We ran PBEsol on chromium incorporated on the gallium sublattice (Cr(Ga)) in wurtzite gallium nitride (P6_3mc, no. 186) (+1 charge state with 2 unpaired e⁻) (remark: from a small supercell, whose images affect the defect strongly) and found that its distance between Cr and its 4 nearest N neighbours is 1.87 Å and its Cr–N bond-stretching stiffness for each of the 4 N atoms closest to Cr is 10.2 eV/Å².